Simulation summary

r2SCAN meta-GGA run on Co21GaHfB6 (Fm-3m), random solid solution finished: volume = 9.9 Å³ per atom
r2SCAN+U run on Ca0.667Ni0.333Nb2O6 (Pbcn), random solid solution finished: volume = 12.2 Å³ per atom
r2SCAN meta-GGA run on trigonal bismuth zinc fluoride BiZnF6 (P-31c) finished: volume = 14.5 Å³ per atom
r2SCAN meta-GGA run on orthorhombic Y2W3O12 (Pbcn) finished: volume = 21.1 Å³ per atom
r2SCAN meta-GGA run on orthorhombic barium aluminum oxide BaAl4O7 (Pnma) finished: volume = 13.5 Å³ per atom
r2SCAN meta-GGA run on Sr2Ag2NiO2Se2 (I4/mmm) finished: volume = 18.1 Å³ per atom
r2SCAN meta-GGA run on Co2MnGa0.25Sb0.75 (Fm-3m), random solid solution finished: volume = 12.8 Å³ per atom
r2SCAN meta-GGA run on Y0.25Hf0.75IrGe (Pnma), random solid solution finished: volume = 16.9 Å³ per atom